Sc-Co compound Sc₅Co (C2/m), (100) face, 5.1 Å thick by r2SCAN+rVV10 => vacuum work function 3.52 eV
RuAl8 (I4/mmm), (001) surface, 7.8 Å film by HSE12s => vacuum work function 4.44 eV